First-principles data

amorphous SiO₂ with 4.1 OH/nm², inhibitor layer of benzotriazole (bound by benzotriazole + OH* → C6H4N3* + H2O), supercell area of 1.45 nm² | ωB97M-V//r2SCAN+rVV10 (remark: r2SCAN+rVV10 missed its lab check on layers' densities and losses; one patch of a glass that a learned potential made; the full layer is unfavourable at 200 °C and 100 Pa; the slab has a lower form) | maximum coverage before sites run out or added molecules gain over 0.6 eV less than the first: 2.8 molecules per nm²